First-principles data

| Formula | Symmetry | System | Functional | Remark | Result |
|---|---|---|---|---|---|
| CaRh6Ge3Sb | P-6m2, No. 187 | In substituting for Ge (In_Ge), 1/9 substitution | HSE06 hybrid DFT | - | density of states within about 0.4 eV of the Fermi level 0.273 states/eV per atom |
| HfNi2Cu3 | P6/mmm, No. 191 | - | r2SCAN meta-GGA | - | density of states within about 0.4 eV of the Fermi level 0.528 states/eV per atom |
| Y8GeAs3Te3 | R-3m, No. 166 | neutral N interstitial (N_i), 30-atom supercell | GGA-PBEsol | - | density of states within about 0.4 eV of the Fermi level 0.355 states/eV per atom |
| A15 Zr3Au | Pm-3n | - | r2SCAN meta-GGA | - | density of states within about 0.4 eV of the Fermi level 0.944 states/eV per atom |
| La3GaB | C2/m, No. 12 | - | GGA-PBEsol | - | density of states within about 0.4 eV of the Fermi level 0.840 states/eV per atom |
| Mg4Rh2AuCu | R-3m | neutral Mg vacancy (8-fold site), 32-atom cell | HSE06 hybrid DFT | - | density of states within about 0.4 eV of the Fermi level 0.302 states/eV per atom |
| TaSi2 | P3212, No. 153 | Mg substituting for Ta (Mg_Ta), 1/9 substitution | r2SCAN meta-GGA | - | density of states within about 0.4 eV of the Fermi level 0.261 states/eV per atom |
| ordered ZrPtGa0.5Al0.5 | P-6m2, No. 187 | Ge substituting for Ga (Ge_Ga), 1/6 substitution | HSE06 hybrid DFT | - | density of states within about 0.4 eV of the Fermi level 0.507 states/eV per atom |
| TaTi3Si2Ge2 | Pmm2, No. 25 | - | vdW-DF2 | - | density of states within about 0.4 eV of the Fermi level 0.571 states/eV per atom |
| Mg4GaSn | P4/mmm, No. 123 | - | DFT-LDA | - | density of states within about 0.4 eV of the Fermi level 0.332 states/eV per atom |
| Fe5CoNi2 | P1, No. 1 | close dopant pair | HSE06 hybrid DFT | - | density of states within about 0.4 eV of the Fermi level 0.308 states/eV per atom; spin polarisation near the Fermi level -31.64 %; net spin moment of the cell 36.63 μB; largest spin moment on one atom 3.151 μB |
| Mg5Y | R32, No. 155 | neutral C interstitial (C_i), 24-atom supercell | GGA-PBEsol | - | density of states within about 0.4 eV of the Fermi level 0.589 states/eV per atom |
| Mg6Sn5Bi | C2/m | Zn substituting for Sn (site 3 of 3), 1 in 10 | HSE12 | - | density of states within about 0.4 eV of the Fermi level 0.318 states/eV per atom |
| MgYZn | P-62m | - | OFR2 | - | density of states within about 0.4 eV of the Fermi level 0.719 states/eV per atom |
| Hf4InTe8 | R-3m, No. 166 | neutral vacancy on the Hf sublattice (V_Hf) (site 1 of 2), 26-atom supercell | r²SCAN+SOC | - | density of states within about 0.4 eV of the Fermi level 0.277 states/eV per atom |
| NpAl2 | Fd-3m | Sr substituting for Np, 25% Sr | PBEsol+SOC | - | density of states within about 0.4 eV of the Fermi level 1.511 states/eV per atom; net spin moment of the cell 11.16 μB; largest spin moment on one atom 3.470 μB; largest orbital moment on one atom, in size 3.198 μB |
| TaW3S2Se6 | P-6m2, No. 187 | - | rVV10 | - | density of states within about 0.4 eV of the Fermi level 0.189 states/eV per atom |
| Ag2Nb3Se6Te | Amm2 | - | BEEF-vdW | - | density of states within about 0.4 eV of the Fermi level 0.422 states/eV per atom |
| V3Ni5 | Pbam, No. 55 | - | r²SCAN+rVV10 | - | density of states within about 0.4 eV of the Fermi level 0.971 states/eV per atom |
| Sc2TeS | P63/mmc | - | r²SCAN+rVV10 | - | density of states within about 0.4 eV of the Fermi level 0.386 states/eV per atom |
| Pt2Al3 | P-3m1, No. 164 | Si substituting for Pt (Si_Pt), 1/18 substitution | r²SCAN-L | - | density of states within about 0.4 eV of the Fermi level 0.175 states/eV per atom |
| Au3Cu7 | P-1, No. 2 | neutral vacancy on the Cu sublattice (V_Cu) (site 4 of 4), 30-atom supercell | HSE12 | - | density of states within about 0.4 eV of the Fermi level 0.207 states/eV per atom |
| Sc4P3Te | P63/mmc | - | AM05 | - | density of states within about 0.4 eV of the Fermi level 0.268 states/eV per atom |
| Ge2Si5C5 | P3m1 | Ga substituting for Si (site 3 of 5), 1 in 20 | GGA-PBEsol | - | density of states within about 0.4 eV of the Fermi level 0.127 states/eV per atom |
| delta′-NbN | P63/mmc | H substituting for N, 1 in 18 | r2SCAN meta-GGA | - | density of states within about 0.4 eV of the Fermi level 0.269 states/eV per atom |
| ScCu4In | F-43m, No. 216 | - | r2SCAN meta-GGA | doubtful | density of states within about 0.4 eV of the Fermi level 0.200 states/eV per atom |
| La12AgAl3 | P4/mmm | Cd substituting for Al (site 2 of 2), 1 in 6 | r2SCAN meta-GGA | - | density of states within about 0.4 eV of the Fermi level 1.214 states/eV per atom |
| AuInSn | Cm, No. 8 | Pb substituting for In (Pb_In) (site 2 of 4), 1/12 substitution | r2SCAN meta-GGA | - | density of states within about 0.4 eV of the Fermi level 0.352 states/eV per atom |
| PdMoP2 | P63/mmc, No. 194 | neutral P self-interstitial (P_i), 32-atom supercell | GGA-PBEsol | - | density of states within about 0.4 eV of the Fermi level 0.356 states/eV per atom |
| RuCoNi2 | P-6m2, No. 187 | Cu substituting for Ru (Cu_Ru), doped with 11.1% copper | r2SCAN meta-GGA | - | density of states within about 0.4 eV of the Fermi level 1.110 states/eV per atom; spin polarisation near the Fermi level -39.19 %; net spin moment of the cell 31.33 μB; largest spin moment on one atom 2.054 μB |
| Hf4S3Se3Te2 | Cm | - | HSE06+D3(BJ) | doubtful | density of states within about 0.4 eV of the Fermi level 0.114 states/eV per atom |
| HfTi2TaN4 | P3m1 | - | v2-sregTM | - | density of states within about 0.4 eV of the Fermi level 0.374 states/eV per atom |